Calculated properties

r2SCAN+rVV10 predicts that a top Al atom (originally bonded to 2 O and 2 F) carrying 2 I (the surface has 2 F fewer) on amorphous Al2O3 surface with an F coverage of 7.2 nm⁻² (1.11 nm² cell) (remark: a state may be metastable; one patch of a glass that a learned potential made; the surface is metastable, as it has a lower form) has a Bader charge of the Al atom of 2.43 e, a total Bader charge of the ligands of -1.47 e, an outward displacement of the Al atom of 0.55 Å, a length of the Al atom's shortest bond to the surface of 1.79 Å and a number of the Al atom's remaining bonds to the surface of 2.

r2SCAN+rVV10 predicts that the added Al atom (originally bonded to 5 F) carrying 3 acac (the surface has 3 F fewer) on α-AlF3 (01-12) surface with one additional AlF3 unit on it (1.92 nm² cell) (remark: a state may be metastable; crowded by its periodic images) has a Bader charge of the Al atom of 2.61 e, a total Bader charge of the ligands of -2.51 e, an outward displacement of the Al atom of 0.69 Å, a length of the Al atom's shortest bond to the surface of 1.78 Å and a number of the Al atom's remaining bonds to the surface of 1.